DFT results

TASK gives substitutional C on an O site with added H near the amorphous SiO2/amorphous InGaZnO4 interface (2.2 angstroms inside the InGaZnO4 (amorphous) from interface 2) (remark: one site in one model; a metastable level in HSE06; the glass itself may hold the carrier; includes a wider rearrangement of the stack; the same calculation in HSE06 missed its lab check) a thermodynamic transition level ε(+1/0) relative to the valence band maximum of amorphous InGaZnO4 of 1.54 eV.

r2SCAN gives an O vacancy with extra H and F, near the a-Al2O3/a-InGaZnO4 interface (5.1 angstroms inside the Al2O3 (amorphous) from interface 1) (remark: one site in one model; one charge is only metastable; the same calculation in HSE06 missed its lab check) a thermodynamic transition level ε(+2/+1) relative to the valence band maximum of amorphous InGaZnO4 of 4.58 eV and a thermodynamic transition level ε(+2/0) relative to the valence band maximum of amorphous InGaZnO4 of 2.61 eV.

TASK predicts that substitutional C on an O site with added H near the amorphous HfO2/amorphous InGaZnO4 interface (3.1 angstroms inside the InGaZnO4 (amorphous) from interface 1) (remark: one site in one model; a metastable level in HSE06; the glass itself may hold the carrier; its depth differs with its charge; the same calculation in HSE06 missed its lab check) has a thermodynamic transition level ε(+1/0) relative to the valence band maximum of amorphous InGaZnO4 of 2.40 eV.